Calculations on wurtzite AlN ((0001) film at -3% biaxial strain, uniform polarization reversal through the layered hexagonal structure) with r²SCAN+rVV10 yield a half of the polarisation reversal 2P_s along the c-axis of 149.8 μC/cm², an average relative displacement of anions and cations on polarization reversal of 1.277 Å and a path-averaged dynamical charge of the anion of -2.90 e. With r²SCAN+rVV10, we obtain for trisilylamine adsorbed on hydroxylated monoclinic ZrO2(-111), with 4.5 bridging OH per nm² (coverage 0.75 per nm², intact) a Bader charge on the adsorbate (net, positive for electron loss) of 0.17 e and a ΔE_vac on adsorption of 0.40 eV. Calculations on the reaction SiF2CH3* → SiFCH3* + F* on Si-terminated PtSi(011) (axes b < a < c) with r²SCAN+rVV10//rev-vdW-DF2 (remark: the same calculation in rev-vdW-DF2 missed its lab check) yield an activation energy (E_a) relative to the adsorbed reactant state of 0.66 eV. With LC-ωPBE-D3(BJ)/SMD//B3LYP-D4, we obtain for joint attack of aqueous HF and H3O⁺ on cluster-modeled low-k organosilicate (Si(CH3)(OH)2-OH) with Si-O bond rupture (with 3 extra water molecules treated explicitly, 1 mol L⁻¹ preassembled etchant, via an associative pathway) (remark: this method missed its lab check) a relative Gibbs energy of the pre-reactive complex (25 °C, separated reactants as zero) of 23.5 kJ mol⁻¹, a first transition-state Gibbs energy referenced to infinitely separated reactants (silicon–fluorine bond formation and 3 hydrogen transfers, 25 °C) of 69.0 kJ mol⁻¹, a Gibbs energy change from the separated reactants to the first intermediate (adduct) at 25 °C of 27.8 kJ mol⁻¹, a G(INT2, adduct) − G(separated reactants) at 25 °C of 27.5 kJ mol⁻¹ and a Gibbs free energy change from the separated reactants to the product complex at 25 °C of -0.6 kJ mol⁻¹. Calculations on the perovskite modification of SrZrO3 (space group 62 (Pnma), zero applied stress, pseudo-cubic basis with c ≥ b ≥ a) with PBEsol (remark: the same calculation in r2SCAN+rVV10 missed its lab check) yield a soft-mode wavenumber along a of 112 cm^-1, a frequency of the soft mode polarized along b of 142 cm^-1, a polar soft-mode frequency ω_SM along c of 142 cm^-1, a soft-mode fraction of the ionic dielectric constant along a of 0.32, a relative contribution of the soft mode to the lattice dielectric constant along b of 0.14 and a relative contribution of the soft mode to the lattice dielectric constant along c of 0.14. Calculations on a Zn atom (bonded to 4 O; 3.88 Å from the defect) at interstitial H (charge -1; as a hydroxyl; nearest metals Zn at 2.4 Å, Zn at 2.5 Å, Zn at 2.5 Å, Ga at 2.7 Å and In at 2.8 Å) in In-Ga-Zn oxide (amorphous, 5:1:6 metal atomic ratio) with r2SCAN (remark: such values missed their lab check; a learned potential made the glass; it may ionize in a larger cell; metals trap two of the electrons, and in HSE06 such forms are almost never as stable as charge +1; includes a lasting rearrangement of the glass) yield a nuclear quadrupole coupling constant C_Q of ⁶⁷Zn of -27.1 MHz and an EFG asymmetry parameter η of 0.25. Calculations on an O atom (bonded to 2 In and 1 Ga at 1.89 to 2.20 Å) in amorphous In-Ga oxide (In:Ga = 1:2) (defect-free, quenched sample 1) with r2SCAN (remark: such values missed their lab check; a learned potential made the glass) yield a C_Q (e²qQ/h) of ¹⁷O of 5.37 MHz and an EFG asymmetry parameter η of 0.69. Calculations on V_O in an amorphous-HfO2 stack between TiN(001) electrodes (mixed Hf/Ti site (2 Hf, 1 Ti), 2.0 Å from the electrode's outermost plane at interface 1, 8.6×10¹³ cm⁻²) with PBEsol (remark: one site in one model; not checked against measurements) yield a formation energy with E_F at the electrode Fermi level, relative to O2 molecules of 5.64 eV, a gettering energy of this site's O into interior interstitial sites of the electrode (negative = favorable) of 7.19 eV, an O scavenging energy with this site's O substituting at an already empty N site in the electrode (negative = energy gain) of 1.32 eV and a ΔE_seg of O from this site to the nearer interface (negative = favourable) of 1.88 eV. With PBEsol + Boltzmann transport with a constant mean free path, we obtain for β-ZrNiH [Cmcm] (structure optimized with r2SCAN, axes chosen so that b > c > a) (remark: not checked against measurements) an orbital MR (B ⊥ I, Bλ = 100 T nm, three-axis average) of 1.3 %, an orbital MR (B ⊥ I, Bλ = 1000 T nm, three-axis average) of 31 %, a longitudinal orbital magnetoresistance Δρ/ρ at Bℓ = 100 T nm, averaged over three axes of 0.94 % and a longitudinal orbital magnetoresistance Δρ/ρ at Bℓ = 1000 T nm, averaged over three axes of 17 %. Calculations on the reaction Sb(CH3)3(g) → Sb(CH3)2* + CH3* (dissociative adsorption; Sb(CH3)2 goes to the In atom and CH3 to the P atom) at the two atoms of one dimer (bare In and bare P) on clean InP(001) with the (2×4) mixed-dimer reconstruction (surface cell area 2.77 nm²) with r²SCAN+rVV10 yield a zero-point vibrational contribution to the activation energy out of the adsorbed precursor state of -0.06 eV, a zero-point vibrational contribution to the energy of the activated complex, relative to the separated reactants of -0.02 eV, a ZPE shift of the initial-state adsorption energy (before reaction) of 0.04 eV and a change in the product's energy relative to the separated reactants on including ZPE of 0.05 eV. Calculations on the nitrogen-vacancy pair (N_C–Vac_Si) in 4H-SiC (4H polytype, charge 0, spin 3/2, on the hexagonal site of C and the quasi-cubic site of Si, about Cs symmetry, nucleus: Si with 4 C at 1.84 to 1.89 Å, 1.84 Å from the atom with the most spin, mean of 2 alike) with r²SCAN on HSE06 geometries (remark: a state with opposed spins is lower; not HSE06's ground state; the isotropic part lacks core polarization) yield a ²⁹Si isotropic hyperfine coupling constant of 11.6 MHz and an anisotropic ²⁹Si hyperfine constant b (A∥ = a + 2b) of 0.09 MHz. Calculations on *SiClI → *SiI + *Cl on NiSi2(111) (Si-terminated) with harmonic transition-state theory on r²SCAN+rVV10//rev-vdW-DF2 (remark: the same calculation in rev-vdW-DF2 missed its lab check on barriers) yield a decadic logarithm of the forward rate coefficient in s⁻¹ at 200 °C of 10.2, a decadic logarithm of the forward rate coefficient in s⁻¹ at 300 °C of 10.6, a decadic logarithm of the forward rate coefficient in s⁻¹ at 400 °C of 10.9 and a lg(k_rev/s⁻¹) at 300 °C, site-normalised, unit coverages of 6.6. Calculations on the etch step (*Ge)2(*SiH)GeF + HF(g) → (*Ge)(*SiH)GeF2 + *GeH (HF breaking the Ge-Ge back bond) on Si0.5Ge0.5(100)-(2×1) with its dimer atoms each bearing one H (surface unit cell of 1.22 nm²) with transition-state theory on HSE06-D3(BJ)//r²SCAN+rVV10 (remark: r2SCAN+rVV10 missed its lab check on barriers; one random arrangement of the alloy) yield a log10 of the rate in s⁻¹ at which a free site reacts over the barrier with the gas at 1 Torr, 25 °C of -19.3, a log10 of the rate in s⁻¹ at which a free site reacts over the barrier with the gas at 1 Torr, 250 °C of -9.8, a log10 of the rate in s⁻¹ at which a free site reacts over the barrier with the gas at 1 Torr, 600 °C of -4.6, a log10 of the kinetic constant in s⁻¹ for the adsorbed molecule passing over the barrier at 25 °C of -16.9, a log10 of the kinetic constant in s⁻¹ for the adsorbed molecule passing over the barrier at 250 °C of -4.3 and a log10 of the kinetic constant in s⁻¹ for the adsorbed molecule passing over the barrier at 600 °C of 2.4. With RPBE//r²SCAN+rVV10, we obtain for the reaction SiCl4(g) → SiCl3* + Cl* (dissociative adsorption) at two top atoms that surface each other across a trough (bare Si and bare Si) on otherwise hydrogen-covered silicon (110) surface (surface cell area 1.25 nm²) (remark: not checked against measurements) an E_ads before reaction (negative = bound) of 0.20 eV and an energy of reaction, from isolated reactants to product of -1.25 eV. Calculations on a C atom (bonded to 2 H, C and Ga; one of 3 alike) of gaseous triethylgallium (GaEt3) (isolated molecule) with PBEsol ΔSCF on r²SCAN+rVV10 geometries (remark: its lab check passed, but lacked some of these elements) yield a C 1s ionization potential (IP, relative to vacuum, aligned to one experimental line) of 289.61 eV and a C 1s binding energy shift relative to C bonded to 4 H in gas-phase CH4 of -1.23 eV. Calculations on H at an interstitial site in amorphous In-Ga-Zn oxide (In:Ga:Zn = 3:1:2 at. ratio) (hydrogen forming a hydroxyl on oxygen bound to Ga, Zn and In at 1.94, 2.25 and 2.27 Å, closest other O 2.76 Å from H, charge state -1) with r2SCAN (remark: a learned potential made the glass; this method's wavenumbers just missed their lab check) yield a harmonic ν(O-H) of 3625 cm^-1, an oxygen–hydrogen bond length of 0.974 Å and a Q_B(H) of 0.60 e.